* Mn migration along the hcp Ru (11-21)[1-100] symmetric tilt GB: RPBE (remark: the same calculation in r2SCAN missed its lab check) energy barrier for migration along [1-100] of the pair formed by Mn on a Ru site and a Ru vacancy 1.22 eV, energy barrier for migration along [11-2-6] of the pair formed by Mn on a Ru site and a Ru vacancy 1.22 eV